{"formula": "orthorhombic Co3Pd", "sg": "Pmm2, orthorhombic", "xc": "LDA", "D(E) averaged from about 0.2 eV below to about 0.2 eV above E_F [states/eV per atom]": 0.805, "average Fermi velocity [10⁵ m/s]": 3.133, "spin polarisation of the electronic states near the Fermi level [%]": -61.08, "largest on-site spin moment [Bohr magnetons]": 1.658}
{"formula": "VTaSi4", "sg": "Amm2", "xc": "PBE", "D(E) averaged from about 0.2 eV below to about 0.2 eV above E_F [states/eV per atom]": 0.533}
{"formula": "monoclinic Nb3WC2", "sg": "Cm, monoclinic", "xc": "SCAN", "D(E) averaged from about 0.2 eV below to about 0.2 eV above E_F [states/eV per atom]": 0.397}
{"formula": "MnFeNi6", "sg": "P4/mmm", "case": "-0.75% biaxial strain in the (001) plane", "xc": "PBE", "D(E) averaged from about 0.2 eV below to about 0.2 eV above E_F [states/eV per atom]": 0.724, "spin polarisation of the electronic states near the Fermi level [%]": -41.52, "largest on-site spin moment [Bohr magnetons]": 3.337, "E(ε) − E(0) [meV atom⁻¹]": 1.065, "mean biaxial stress (tension positive) [GPa]": -1.888}